DD-r²SCAN run on wurtzite GaN [P6₃mc, #186], H-vacancy pair (Hᵢ–Vac_Ga), M_tot = 1 μ_B at q = +1, M_tot = 2 μ_B at q = 0 (remark: the spin is unsure; may be a broken-symmetry spin state; from an extrapolated curve; such barriers missed their lab check, and real ones can be far lower) finished: height of the crossing point above the initial-state minimum in the configuration coordinate diagram, hole capture at q = 0 = 0.04 eV
DD-r²SCAN run on β-Si₃N₄, substitutional Nb on the Si site (Nb_Si), M_tot = 2 μ_B at q = -1, M_tot = 1 μ_B at q = -2 (remark: such barriers missed their lab check, and real ones can be far lower) finished: classical barrier for electron capture at charge state -1 (configuration-coordinate diagram) = 0.01 eV, ΔEb for e⁻ capture (Marcus), initial charge state -1 = 0.00 eV
HISS run on monoclinic HfO2 [P21/c], Mg on Hf's site, net spin 1 μB at charge +1 and 0 μB at charge 0 (remark: the same atoms are lower as another defect; such barriers missed their lab check, and real ones can be far lower) finished: classical barrier for electron capture at charge state +1 (configuration-coordinate diagram) = 2.35 eV
DD-r²SCAN run on low quartz (SiO₂), substitutional Sb on the Si site (Sb_Si), M_tot = 1 μ_B at q = 0, M_tot = 0 μ_B at q = -1, metastable state at q = 0 (remark: such barriers missed their lab check, and real ones can be far lower) finished: classical barrier for electron capture at charge state 0 (configuration-coordinate diagram) = 1.83 eV, ΔEb for e⁻ capture (Marcus), initial charge state 0 = 1.50 eV
HSE06 run on 4H-SiC, substitutional Ni on the Si site (Ni_Si), hexagonal Si site, spin moment 3 μB in charge state -1 and 2 μB in charge state -2 (remark: from an extrapolated curve; such barriers missed their lab check, and real ones can be far lower) finished: classical barrier for electron capture at charge state -1 (configuration-coordinate diagram) = 0.27 eV
r2SCAN run on diamond cubic Si, Cu-C pair (Cuᵢ–C_Si), M_tot = 0 μ_B at q = +1, M_tot = 1 μ_B at q = 0 (remark: one charge is never the lowest (negative U); the pair isn't bound at some charges; from an extrapolated curve; such barriers missed their lab check, and real ones can be far lower) finished: height of the crossing point above the initial-state minimum in the configuration coordinate diagram, hole capture at q = 0 = 1.69 eV
DD-r²SCAN run on beta-Ga₂O₃, substitutional Te on the O site (Te_O), O site with 3 Ga ligands, mean bond length 1.91 Å, net spin moment 0 μB when the charge is +2 and 1 μB when it is +1 (remark: a lower electronic state was found; one charge is never the lowest (negative U); one vibration describes it poorly; from an extrapolated curve; such barriers missed their lab check, and real ones can be far lower) finished: classical barrier for electron capture at charge state +2 (configuration-coordinate diagram) = 0.11 eV
r2SCAN run on corundum (Al₂O₃), Rh at an interstitial site (Rhᵢ), M_tot = 0 μ_B at q = -1, M_tot = 1 μ_B at q = -2 (remark: the same atoms are lower as another defect; from an extrapolated curve; such barriers missed their lab check, and real ones can be far lower) finished: classical barrier for electron capture at charge state -1 (configuration-coordinate diagram) = 0.23 eV, ΔEb for e⁻ capture (Marcus), initial charge state -1 = 0.23 eV
DD-r²SCAN run on InGaZnO4 [P2/m], N on O's site, with its cations ordered, on the O site with 2 Ga + 2 Zn neighbours at a mean 1.99 Å, net spin 1 μB at charge +2 and 2 μB at charge +1, in a metastable form at charge +1 (remark: one charge is never the lowest (negative U); such barriers missed their lab check, and real ones can be far lower) finished: height of the crossing point above the initial-state minimum in the configuration coordinate diagram, hole capture at q = +1 = 1.44 eV
HISS run on CuAu-type In₀.₅Ga₀.₅As, substitutional Pt on the Ga site (Pt_Ga), M_tot = 0 μ_B at q = +1, M_tot = 1 μ_B at q = 0 (remark: the spin is unsure; from an extrapolated curve; such barriers missed their lab check, and real ones can be far lower) finished: classical barrier for electron capture at charge state +1 (configuration-coordinate diagram) = 0.92 eV
HSE06 run on wurtzite AlN, substitutional Si on the N site (Si_N), M_tot = 1 μ_B at q = 0, M_tot = 0 μ_B at q = -1 (remark: such barriers missed their lab check, and real ones can be far lower) finished: classical barrier for electron capture at charge state 0 (configuration-coordinate diagram) = 1.40 eV, ΔEb for e⁻ capture (Marcus), initial charge state 0 = 1.40 eV, nonradiative hole capture barrier in the Marcus approximation, charge state -1 before capture = 1.81 eV